r2SCAN on r2SCAN+rVV10 geometries gives an N atom (in H3N2; bonded to 2 H and N, and to Ga of the surface; donating an H bond to N) of the adsorbed product of the step N2H4 → NHNH2* + H* (N2H4 dissociates at a bond to H) on bare GaN(101̄0) surface (at a coverage of 1.01/nm²) (remark: the product may have lower forms) a Bader charge of N (ground state) of -0.90 e, a Bader charge of N (with the core hole, counting its charge) of -1.04 e and an adsorbate's gain of Bader electrons with the core hole (which overstates the charge transfer) of 0.33.